Task: estimate the r2SCAN molecular dynamics result for the recoil ejection of Zn from the surface of bare wurtzite ZnO(10-10) (Zn atom 0.84 Å below the topmost atom, with 4 Zn-O bonds to the surface, recoil along the outward surface normal, 1.34 nm² cell, 0 K) (remark: not checked against measurements).
Answer: outward kinetic energy left to the Zn once it has escaped (estimated after a recoil of 14.72 eV) 1.54 eV